Calculations on Ge3P4 in P-43m with PET-OMAD-S (machine-learned potential) yield a mean atomic volume of 19.7 Å³/atom.